Calculated properties

[PET-OMat-S (machine-learned potential)] BCrW (100) in No. 71, d_slab = 9.1 Å: surface energy per unit area = 3.90 J/m²
[DFT-r2SCAN] Ag3MnSe4 (100) in No. 121, d_slab = 8.8 Å: calculated bandgap = 0.00 eV
[r²SCAN+SOC] CuSc2Si3 in No. 69, Pt_Cu, site fraction 1/6: energy of substitution = -1.43 eV
[DFT-r2SCAN] CoFe3Mn4Ni4Pd4 in No. 10 (remark: doubtful: it includes the strain energy of another functional's geometry): mixing energy relative to CoPdMnNi and FePdMnNi in the R-3m structure = -48.56 meV/atom
[WC] SrCaCo4N4 in I422 (remark: doubtful: the cell and its end members may not have kept one structure): mixing energy relative to SrCo2N2 and CaCo2N2 in the I4/mcm structure = 4.920 meV/atom
[MS-B86bl] MoSSe7W3 in No. 6, neutral V_Se (site 3 of 7), 24-atom cell, chemical potentials of the pure elements (remark: doubtful: it includes the strain energy of another functional's geometry): defect formation energy = 2.78 eV
[PBEsol+D3] I6Na2Te in No. 148: calculated bandgap = 1.70 eV
[WC] In3P2As in Pm, neutral In-on-As antisite (site 2 of 2), 24-atom cell, from the pure elements (remark: doubtful: it includes the strain energy of another functional's geometry): defect formation energy = 2.04 eV